Calculated properties

formula  space group  theory  activation energy of sodium self-diffusion with 2% vacancies on the sodium sublattice from molecular dynamics with a DFT-corrected interatomic potential [eV]  log10 of the Na tracer diffusion coefficient (or its upper bound) at 600 K with 2% Na vacancies, from MD with a DFT-corrected potential [cm²/s]  log₁₀ σ_Na (ionic, 600 K, 2% of Na sites vacant, value or upper limit) [log₁₀ of S/cm]
Na₅WSbSe₈  Pnc2  PET-MAD corrected by r2SCAN+rVV10, by classical dynamics  0.15  -4.94  -0.14